Computed values

formula, symmetry, case, theory, remark, result
amorphous InGaZnO4 with 6.9 OH groups/nm², -, "C atom (bonded to 3 H and N; one of 2 alike) of intact adsorbed HNMe2, coverage = 0.86/nm2", r2SCAN+rVV10, "one small patch, and a learned potential made the glass; the surface is metastable, as it has a lower form", "bonded C–H distance 1.09 Å; bonded C–N distance 1.47 Å; height along the surface normal, measured from the adsorbate-free slab's topmost heavy atom 0.2 Å"
HfCo6Ge6, #191, at the r2SCAN equilibrium geometry, HSE06 + Boltzmann transport with a constant relaxation time, the same calculation in r2SCAN missed its lab check on Hall coefficients for a constant mean free path; so anisotropic that a polycrystal's value can lie far from the mean, "ordinary Hall effect (OHE) coefficient in a weak a-axis magnetic field at 295 K (negative for electrons) 2.30 ×10⁻¹⁰ m³/C; low-field ordinary Hall coefficient R_H at 295 K for B ∥ c 5.42 ×10⁻¹⁰ m³/C; low-field ordinary Hall constant at 295 K, averaged over field directions (positive if hole-like) 3.34 ×10⁻¹⁰ m³/C"
a free-standing (101) film of 3 cation layers cut from tetragonal (P42/nmc) Hf0.5Zr0.5O2, -, "indexed on a 3.6 × 3.6 × 5.2 Å cell, Hf and Zr in alternate planes, in-plane lattice relaxed, with areas as cut, bare", r2SCAN+rVV10, "not checked against measurements; the film left that phase as it relaxed, and what it became depends on the search", lower principal in-plane strain from the bulk's lattice (positive if tensile) -5.15 %; higher principal in-plane strain from the bulk's lattice (positive if tensile) -3.75 %; energy gained by relaxing the in-plane lattice 125.3 meV per cation
Ba2Pd, #62, "crystal structure from r2SCAN, cell edges b, a, c in order of increasing length", GGA-PBEsol, -, Fermi velocity averaged over the Fermi surface 3.04 ×10⁵ m/s
"(111)-oriented CoSi2 with a bare surface ending in the atomic planes Si, Co, Si", -, "C atom (in C2F3O; bonded to O and C, and to Co of the surface) of reacted CF3COOH (split into OH (on Co and Si) and C2F3O (on Co and Si)), coverage = 0.91/nm2", PBEsol ΔSCF on r2SCAN+rVV10 geometries, not checked against measurements; other products may be lower, binding-energy shift ΔE_B of the C 1s level from that of C bound to 2 O and one C in gaseous CF3COOH after addition of the adsorbate-free surface's work function φ -5.88 eV
amorphous Al2O3 with 7.2 OH/nm², -, "reaction O-H* + Si2H6 → O-SiH3* + SiH4, 1.11 nm² supercell, gas pressure 10 Pa", transition-state theory on ωB97M-V//r2SCAN+rVV10, r2SCAN+rVV10 missed its lab check on sticking probabilities; one patch of a glass that a learned potential made; other bonds change too; the slab has a lower form, "decadic logarithm of the reverse reaction rate constant, k in s⁻¹, at 250 °C -8.7; base-10 logarithm of the reactive sticking coefficient, 250 °C -7.8"
Ge at the Σ9 (114)[1-10] symmetric tilt grain boundary in bcc Mo, -, one solute atom per 0.84 nm², r²SCAN, only its sign was checked against measurements, "Δ(2γ_int) per solute atom in the Rice-Wang model, solute at its most stable site on either fracture surface (negative = embrittling) -1.20 eV; solute-induced change in work of separation, with the solute at its most stable site on either fracture surface -0.23 J m⁻²"
Ru(0001) surface covered by disordered RuO2 with 3.8 OH/nm² (Ru native-oxide model), -, "reaction O-H* + Ru(tmm)(CO)3 → O-Ru(CO)3(tmm·H)* (Ru(tmm)(CO)3 = tricarbonyl(trimethylenemethane)ruthenium) at a full inhibitor layer of acetic acid (bound by AcOH + OH* → C2H3O2* + H2O; 3.8 per nm²), less one molecule per cell,, 1.57 nm² supercell, gas pressure 10 Pa", transition-state theory on r2SCAN+rVV10, not checked against measurements; one patch of a glass that a learned potential made; other bonds change too; the reference layer relaxed to a lower form; with estimated vibrations, "log₁₀ of the Arrhenius prefactor for the surface reaction starting from the adsorbed state, in s⁻¹, at 250 °C 12.4; base-10 logarithm of the unimolecular rate constant from the adsorbed state in s⁻¹ at 250 °C 0.3"
CuAl, C2/m, "antisite disorder, long-range order parameter 0.76, where 1 is ordered and 0 random", GGA-PBEsol, -, mass per unit volume 5.45 g/cm³; ΔV/V_0 vs. the defect-free crystal with equal site count (uncertainty ≥ 0.5 percentage points) 1.3 %
AlP, F-43m, "S on P's site at the intrinsic stacking fault on (111), charge +1", r2SCAN (VASP), -, Bader charge on S at the site closest to the fault plane -1.6 e; d_min(S–Al) at the site closest to the fault plane 2.439 Å; S off-site displacement (site nearest the fault plane) 0.00 Å; sulfur Bader net charge away from the fault (bulk-like site) -1.6 e; shortest S–Al bond length far from the fault 2.437 Å; S off-site displacement (far from the fault plane) 0.00 Å
the reaction CHCHCHC(C)CH* → CHCHCH* + CHCC* on Ni-terminated δ-Ni2Si(100) (axes b < a < c), -, -, rev-vdW-DF2, not checked against measurements, ΔE of reaction with adsorbates at infinite separation 0.38 eV
gas-phase dissociative ionization e⁻ + SeMe(iPr) → SeMe + iPr⁺ + 2 e⁻, -, -, CCSD(T)//ωB97X-D3(BJ), not checked against measurements, "E_th (thermochemical, 0 K) 9.97 eV"
the product complex of the gas-phase ligand exchange Al(CH3)3 + AlH3 → AlH(CH3)2 + AlH2(CH3), -, singlet, ωB97X-D3(BJ), -, "entropy difference ΔS vs. free reactants (298 K, 1 bar) -148.2 J/(mol K); internuclear distance R(Al–Al) of the extra bond between the two reacting species 2.59 Å; aluminum–aluminum Mayer bond order for the additional bond joining the two reactants 0.32; Al–H distance for the extra bond between the two reactants 1.75 Å; Mayer bond order of the additional Al–H bond between the two reactants 0.45; Hirshfeld group charge Q of the atoms originating from the first reactant -0.04 e"
Ru (hcp) sigma-7 (21-30)[0001] symmetric tilt boundary containing Mg, -, "Ru-site substitution, d = 2.7 Å from the GB plane, GB area per solute 0.61 nm²", r²SCAN, this method missed its lab check, impurity segregation energy with respect to the substitutional position in bulk Ru (negative = attractive) -0.87 eV
lanthanum-doped wurtzite GaN (33.3% of cation sites), -, "(0001) film, equibiaxial strain -2%, one SQS realization (Ga32La16N48), single polarization domain", r2SCAN+rVV10, not checked against measurements, stiffness tensor element c11 193 GPa; stiffness tensor element c12 114 GPa; stiffness tensor element c13 100 GPa; stiffness tensor element c33 225 GPa; stiffness tensor element c44 34 GPa
Al-substituted polar orthorhombic HfO2 with Al on 6.25% of cation sites and 1.56% of the O sites vacant to compensate it, -, "(001)-oriented film, ε = +1% (biaxial), one Hf30Al2O63 special quasirandom structure, monodomain, x1 along the long cell axis, x3 along P referenced to fluorite", r²SCAN, not checked against measurements, piezoelectric modulus e33 -1.46 C/m²; piezoelectric modulus e31 -2.52 C/m²; piezoelectric modulus e32 -1.49 C/m²; piezoelectric modulus e15 -0.49 C/m²; piezoelectric modulus e24 0.75 C/m²
aqueous oxidation of the Ge-Si bond of Ge(SiH3)(OH)2-SiH3 (a cluster model of SiGe) by peracetic acid with HF, -, "3 extra waters included explicitly, relative to the preassociated etchant at 1 M, multistep oxidation path", PBE0-D3(BJ)/SMD//B3LYP-D4, this method missed its lab check; the change with temperature is unreliable; ωB97M-V's barriers for Ge and SiGe are far above those from measured etch rates, decadic logarithm of the Eyring–Polanyi rate per bond in s⁻¹ at 80 °C with the pre-formed etchant complex at 1 mol dm⁻³ 0.0
oxygen-deficient Al-doped rutile TiO2 (2 Ti-site Al and 1 O vacancy in 16 f.u.), -, "(001) film, biaxial strain ε = +2%, minimum-energy configuration among those sampled, Cm space group, ideal rutile coordinates with a ≤ b", GGA-PBEsol, "the same calculation in r2SCAN+rVV10 missed its lab check; the rutile cell can't hold a distortion that may lower it; the cell is polar, so this may be a frozen ferroelectric's response; r2SCAN+rVV10 missed a lab check of how strain shifts anatase's soft mode; undoped rutile TiO2 comes out much too soft", soft-mode frequency along the a axis 39 1/cm; soft-mode frequency ω_s in the b direction 39 1/cm; frequency of the c-polarised soft phonon 39 1/cm; soft-mode dielectric strength normalised to the sum over all polar phonons (E ∥ a) 0.75; fraction of the b-axis ionic permittivity due to the soft mode 0.75; fractional soft-mode contribution to ε_ion along c 0.64
CH3CH2CH2CH2 adsorbed on Co/Si-terminated CoSi(100), -, -, r2SCAN+rVV10//rev-vdW-DF2, the same calculation in rev-vdW-DF2 missed its lab check; the slab's lower magnetic state isn't used, formation energy relative to CH4(g) and H2(g) 1.81 eV
Mg at the coincidence interface of Mo(110) with Al-terminated α-Al2O3(0001), -, "most stable interstitial site, one solute atom per 0.77 nm², matched at 11:4 surface cells, rotated by 7.1°, Al2O3 strained by 2.4% and -3.9%", r²SCAN, "not checked against measurements; an idealized interface, with no sites tried inside the Al2O3; the cell's two interfaces act on each other across the thin layer", impurity segregation energy with respect to the substitutional position in bulk Mo (negative = attractive) -1.86 eV
ZrCo3B2, #191, at the r2SCAN equilibrium geometry, LAK, the lattice has imaginary phonons at 295 K in one or more functionals, "resistivity–mean free path product for transport along a, constant-λ approximation 23.9 ×10⁻¹⁶ Ω m²; resistivity–mean free path product for transport along c, constant-λ approximation 5.53 ×10⁻¹⁶ Ω m²; ρλ (constant λ, from direction-averaged σ) 11.3 ×10⁻¹⁶ Ω m²"
the reaction Al(CH3CH(CH2)CH3)Br2* → Al(CH3CH(CH2)CH3)Br* + Br* on Al-terminated Al3Ti(110), -, -, rev-vdW-DF2, this method puts whole depositions too far uphill, ΔE of reaction with adsorbates at infinite separation 0.12 eV
MgNi6Ge6, P6/mmm, r2SCAN structure, GGA-PBEsol, -, Fermi velocity averaged over the Fermi surface 4.11 ×10⁵ m/s
PdP2, #15, -, optB88-vdW//rev-vdW-DF2, not checked against measurements; counts from a falsely ferromagnetic state of an element, harmonic formation enthalpy at 298 K relative to solid Pd and black P -0.432 eV per atom